| Formula | Symmetry | Theory | Result |
|---|---|---|---|
| MgYSiO4F | C2/c, monoclinic | r2SCAN | magnetization M 0.00 μB/atom |
| InVCo2 | Fm-3m, cubic | r2SCAN | maximum local moment m_max 1.23 μB; μ_0M_s 0.44 T; magnitude of the spin polarisation P at the Fermi energy 87 %; energy of the lowest non-ferromagnetic order relative to the ferromagnetic state 11 meV per magnetic atom |